{"compound": "amorphous HfO2 with 6.7 OH per nm²", "system": "Ta atom (in C8H24N4Ta; bonded to 4 N, and to 2 O of the surface) of the adsorbed product of the step O-H* + Ta(NMe2)5 → O-Ta(NMe2)4* + HNMe2, coverage 0.84 per nm²", "method": "PBEsol ΔSCF on r²SCAN+rVV10 geometries", "remark": "its lab check passed, but had no case like this; one small patch, and a learned potential made the glass; its calibration, in a metal, may not carry over; the product may have lower forms; less sure for a transition metal in a compound", "Ta 4f7/2 core-level binding energy (CLBE, from the surface's pre-adsorption vacuum level, aligned to one measured peak) [eV]": 29.24}
{"compound": "clean, distorted cubic TaN(100) surface", "system": "surface Ta atom (bonded to 5 N, and to O of the adsorbate; 0.6 Å below the adsorbate-free surface's top heavy atom; one of 2 alike) beside intact adsorbed CF3COOH, coverage 0.65 per nm²", "method": "r²SCAN ΔSCF on r²SCAN+rVV10 geometries", "remark": "its lab check passed, but had no case like this; the thin slab distorts; the surface is metastable, as it has a lower form; the slab is probably too thin, so it may be 0.4 eV off; its calibration, in a metal, may not carry over", "Ta 4f7/2 BE (vs. E_F, one-point calibration to experiment) [eV]": 24.13}
{"compound": "adsorbate-free Ta (110) facet", "system": "surface Ta atom (bonded to 10 Ta, and to N of the adsorbate; 0.1 Å above the adsorbate-free surface's top heavy atom) beside intact adsorbed aniline, coverage 0.81 per nm²", "method": "RPBE ΔSCF on r²SCAN+rVV10 geometries", "remark": "its lab check passed, but had no case like this", "Ta 4f7/2 BE (vs. E_F, one-point calibration to experiment) [eV]": 22.14, "tantalum 4f7/2 core-electron binding energy shift (ΔCEBE) from the same level in the substrate [eV]": 0.58}
{"compound": "a-Ta2O5 (4.7 OH/nm²)", "system": "surface Ta atom (bonded to 6 O; 3.8 Å below the adsorbate-free surface's top heavy atom) beside intact adsorbed HfCl4, coverage 0.79 per nm²", "method": "PBEsol ΔSCF on r²SCAN+rVV10 geometries", "remark": "its lab check passed, but had no case like this; one small patch, and a learned potential made the glass; the surface is metastable, as it has a lower form; its calibration, in a metal, may not carry over; less sure for a transition metal in a compound", "Ta 4f7/2 core-level binding energy (CLBE, from the surface's pre-adsorption vacuum level, aligned to one measured peak) [eV]": 30.37}